{"compound": "tetragonal ordered Ga₀.₇₅Al₀.₂₅P", "space_group": "I4̄2m", "method": "r²SCAN", "density ρ [g/cm³]": 3.68, "decomposition energy ΔE_d (compound minus competing phases) [meV atom⁻¹]": 3, "cohesive energy [eV per atom]": 3.79}
{"compound": "tetragonal LiMg₆Rh₂", "space_group": "P4₂/mnm", "method": "r²SCAN", "density ρ [g/cm³]": 3.87, "decomposition energy ΔE_d (compound minus competing phases) [meV atom⁻¹]": 19, "cohesive energy [eV per atom]": 2.83, "total DOS at the Fermi energy [per eV per atom]": 0.38}
{"compound": "monoclinic Y₂Ir₂Ge", "space_group": "C2/c", "method": "r²SCAN", "density ρ [g/cm³]": 10.48, "decomposition energy ΔE_d (compound minus competing phases) [meV atom⁻¹]": 5, "cohesive energy [eV per atom]": 6.22, "total DOS at the Fermi energy [per eV per atom]": 0.67}
{"compound": "Ba2ZnSb2", "space_group": "Ibam", "method": "r²SCAN", "density ρ [g/cm³]": 5.35, "decomposition energy ΔE_d (compound minus competing phases) [meV atom⁻¹]": -64, "cohesive energy [eV per atom]": 3.20}
{"compound": "tetragonal LiZn₃Se₄", "space_group": "I4̄2m", "method": "r2SCAN+rVV10", "density ρ [g/cm³]": 4.82, "decomposition energy ΔE_d (compound minus competing phases) [meV atom⁻¹]": 112, "cohesive energy [eV per atom]": 2.96, "total DOS at the Fermi energy [per eV per atom]": 0.45}
{"compound": "orthorhombic calcium zirconate", "method": "r2SCAN+rVV10", "density ρ [g/cm³]": 4.65, "decomposition energy ΔE_d (compound minus competing phases) [meV atom⁻¹]": -20, "cohesive energy [eV per atom]": 7.00, "lab value": "density 4.621 g/cm³ (perovskite type, X-ray cell volume)"}
{"compound": "triclinic Bi₃Mo₂SbO₁₂", "space_group": "P1", "method": "r²SCAN", "density ρ [g/cm³]": 7.47, "decomposition energy ΔE_d (compound minus competing phases) [meV atom⁻¹]": 7, "cohesive energy [eV per atom]": 4.77}
{"compound": "orthorhombic Ag₃AsSe₄", "space_group": "Pmn2₁", "method": "r²SCAN", "density ρ [g/cm³]": 5.86, "decomposition energy ΔE_d (compound minus competing phases) [meV atom⁻¹]": 25, "cohesive energy [eV per atom]": 2.81}